Simulation summary

(103)-oriented Ir₂LaGe₂ surface in P4/nmm by r2SCAN+rVV10 -> surface energy 1.65 J/m²
Ba₃Si₆O₉N₄ in P3 by DFT-HSE06 -> net moment 0.00 μB per atom
ReLi₂Br₆ in C2/m by DFT-HSE06 -> calculated band gap 2.72 eV
Mn₄ScP₂ in P4₂/mnm by DFT-r2SCAN -> largest atomic moment 2.71 μB, magnetisation 0.00 T, size of the spin polarisation at Fermi level 0.00 %, lead of parallel spins over the best other order -148 meV per magnetic atom
(221)-oriented CdAg₂SiTe₃Se surface in Cm by r2SCAN+rVV10 -> surface energy 0.40 J/m²
(001)-oriented CuY₃Ge₃ surface in Imm2 by the study of adsorption in HSE06+D4 (starting from r2SCAN's structures) -> adsorption energy of O by HSE06+D4 -1.488 eV
(01-18)-oriented BaHfB₂O₆ surface in R-3c by r2SCAN+rVV10 -> surface energy 0.96 J/m²
(110)-oriented VSi₂O₆ surface in C2/c by r2SCAN+U -> adsorption energy of H on an anion -0.43 eV
SrTeO₄ in Pbcn by r2SCAN, harmonic -> lowest optical phonon at Γ (negative if imaginary) by r2SCAN 45 cm⁻¹, highest phonon at Γ without the LO shift by r2SCAN 789 cm⁻¹, lowest phonon among the waves that double the cell (negative if imaginary) by r2SCAN 23 cm⁻¹, most imaginary phonon (negative, or 0 if there is none) by r2SCAN 0 cm⁻¹, top of the phonon spectrum by r2SCAN 792 cm⁻¹, mean phonon frequency by r2SCAN 362 cm⁻¹
(100)-oriented Sc₂SiS surface in I4₁/amd, slab: large by the study of adsorption in HSE06 (starting from r2SCAN's structures) -> adsorption energy of H by HSE06 -0.28 eV
VAg₃S₄ in P-43m by r2SCAN+rVV10 -> density 4.02 g/cm³, energy above competing phases 58 meV/atom, cohesive energy 3.76 eV/atom
Au₈NiCs₈I₁₅Br₈ in P1 by r2SCAN+rVV10 -> shear modulus 6 GPa, Young's modulus 17 GPa